Calculated properties

1. RbCuMnTeS (C2221): HSE (remark: not the ground state) theoretical electronic band gap 2.10 eV
2. Mg3ScZr2 (C2/m, No. 12), neutral antisite Sc on the Zr sublattice (next to 5 Mg, 1 Sc and 6 Zr), periodic cell with 36 atoms: r²SCAN average nearest-neighbor outward relaxation at the defect site 0.018 Å, largest displacement of a host atom 0.066 Å
3. SrCaSb (I4/mmm), (100) surface, 7.2 Å film: GGA-PBEsol work function 2.93 eV
4. InAu2Sb (P4/mmm, No. 123): WC density of states N(E) averaged over approximately EF ± 0.4 eV 0.399 states/eV per atom